Computed values

According to r2SCAN+D3(BJ)-ATM, MgAgCl3 (space group No. 148) has an average electron effective mass of 0.36 m₀.

At the DFT (LDA) level, InAl3SbAs3 (space group Pm) shows a direction-averaged hole mass mh (harmonic mean) of 0.180 m₀.

At the PET-OMat-S (machine-learned potential) level, TlCu2InCl6 (space group No. 148) shows a Hill-averaged shear modulus GH of 5.27 GPa, an E_Hill of 14.45 GPa, a C11 of 36.69 GPa, a C12 of 18.84 GPa, a C13 of 13.94 GPa and a C33 of 17.93 GPa.

According to MS-B86bl, VPbO2 (space group No. 166) (under uniaxial strain of +1% in the [1-100] direction) has a net spin moment of 0.45 μB per atom.

According to HISS, ordered Co2NiAl1.5In1.5 (space group No. 139) (remark: doubtful) has a ΔH_mix relative to Co2NiAl3 (P4/mmm) and Co2NiIn3 (P4/mmm) of 29.73 meV per atom.

At the DFT (PBEsol) level, Ni3ZnAl2 (space group No. 123) shows a ΔHf of -0.54 eV per atom.

According to HLE16, ordered CaS0.5Te0.5 (space group No. 166) has a computed band gap of 2.30 eV.

According to PBEsol on HSE06 bands+SOC, ordered TiPtGe0.5Si0.5 (space group No. 115) (-2.4% isotropic strain within the (001) plane) has a direction-averaged hole drift mobility at room temperature of 126.5 cm² V⁻¹ s⁻¹, an average μh in the strain plane at room temperature of 134.6 cm² V⁻¹ s⁻¹ and a μh (300 K, perpendicular to the strained plane) of 110.5 cm² V⁻¹ s⁻¹.

At the r2SCAN+SOC level, LuTi2Mn3 (space group P4/mmm) (remark: doubtful) shows a D(E) averaged from about 0.2 eV below to about 0.2 eV above EF of 0.889 states/eV per atom, a maximum atom-resolved spin moment of 2.603 Bohr magnetons and a largest orbital moment magnitude on any atom of 0.008 Bohr magnetons.

At the HSEsol level, Mo2H (space group No. 12) (at the lattice parameters of V2H) shows a D(E) averaged from about 0.2 eV below to about 0.2 eV above EF of 0.520 states/eV per atom and an average band velocity magnitude at EF of 6.700 10⁵ m/s.

At the DFT (PBEsol) level, SrCuBiS3 (space group No. 63) shows a lowest ω_opt(Γ) (< 0 if imaginary) of 39.38 1/cm, an average ε∞ of 9.276 and a mean long-wavelength refractive index of 3.046.

According to r2SCAN+rVV10, ordered Sn0.5Ge0.5TiO3 (space group No. 6) has an atomic volume of 13.8 Å³/atom.

At the DFT (PBEsol) level, ordered Mg0.2Cd0.4Zn0.4O (space group No. 160) shows a ΔHf of -1.48 eV per atom.

At the PET-MAD-S 1.6 (machine-learned potential) level, LaAlSn2 (space group No. 164) (remark: without LO-TO splitting) shows a highest-frequency Γ mode without LO–TO splitting of 253 1/cm.

At the r2SCAN+SOC level, Ta2P3 (space group P-6m2) shows an atomic volume of 16.9 Å³/atom.

At the PET-OMAD-S (machine-learned potential) level, CsRb3K2As2 (space group P3m1) (at 1 GPa) (remark: without LO-TO splitting) shows a highest-frequency Γ mode without LO–TO splitting of 140 1/cm.

At the EAM (force field) level, Ti3Ag (space group No. 223) (-1% isotropic strain within the (001) plane) shows a total energy per atom referenced to zero strain of 2.515 meV per atom and an average in-plane normal stress (+ tensile, − compressive) of -2.235 GPa.

According to DFT (r2SCAN), Ca3SrTa2O9 (space group No. 176) has a D_calc of 5.355 g cm⁻³, an average nearest-neighbor distance ⟨dNN⟩ of 2.059 Å, a lattice constant a of 5.678 Å, a unit-cell edge length c of 15.85 Å and an average bond length from Ca to its 6 closest atoms of 2.455 Å.

According to r2SCAN+rVV10, Li2PbO3 (space group No. 15) has an atomic volume of 12.4 Å³/atom.

At the MACE-MPA-0 (machine-learned potential) level, LiLu2TaO6 (space group No. 14) shows a ΔHf of -3.35 eV per atom.

At the OFR2 level, NaMoCl6 (space group R-3) shows an atomic volume of 23.9 Å³/atom.

At the HSE06+BSE level, CsK2AsO4 (space group No. 121) (5 GPa) shows an electron–hole binding energy of the lowest direct excitonic state of 1.374 eV and an index of refraction at 589 nm (excitons included) of 1.735.

According to PET-OMAD-S+D3(BJ) (machine-learned potential), ZnInGaSe3Te (space group P1) has a Hill-averaged shear modulus GH of 21.76 GPa, an E_Hill of 55.23 GPa, a Poisson's ratio (Hill) of 0.269, a longitudinal wave velocity of the polycrystalline aggregate of 3.471 km/s, a shear sound speed (polycrystalline) of 1.952 km/s and an elastic Debye temperature θD of 219.6 K.

According to PET-OMAD-S (machine-learned potential), YRuIr (space group No. 74) (+3% isotropic strain within the (001) plane) has a total energy per atom referenced to zero strain of 19.78 meV per atom and an average in-plane normal stress (+ tensile, − compressive) of 5.913 GPa.

According to DFT (r2SCAN), Cu2AlBSe4 (space group No. 82) has a lowest ω_opt(Γ) (< 0 if imaginary) of 69.24 1/cm.

At the DFT (PBEsol) level, AgCdSeF (space group No. 129) (remark: without LO-TO splitting) shows a highest-frequency Γ mode without LO–TO splitting of 298 1/cm.

According to DFT (r2SCAN), Sc3Mn2Zn (space group P4/mmm) (remark: doubtful) has a C44 of 60.07 GPa, a Poisson's ratio (Hill) of 0.235, a longitudinal wave velocity of the polycrystalline aggregate of 5.251 km/s, a shear sound speed (polycrystalline) of 3.090 km/s and an elastic Debye temperature θD of 381.0 K.

According to DFT (r2SCAN), CaAg2Ge2 (space group No. 139) (remark: without LO-TO splitting) has a highest-frequency Γ mode without LO–TO splitting of 258 1/cm.

At the DFT (r2SCAN) level, HfCo2B2 (space group No. 139) shows a lowest ω_opt(Γ) (< 0 if imaginary) of 173.8 1/cm.

At the DFT (r2SCAN) level, KNa2CuO2 (space group No. 139) shows an atomic volume of 16.2 Å³/atom.

According to hybrid DFT (HSE06), CsCdInBr2Cl4 (space group No. 5) (at the lattice parameters of CsZnInBr2Cl4) has a computed band gap of 4.63 eV.

At the TM level, Nb2CuCS2 (space group No. 156) (-1.5% isotropic strain within the (11-20) plane) shows a D(E) averaged from about 0.2 eV below to about 0.2 eV above EF of 0.261 states/eV per atom.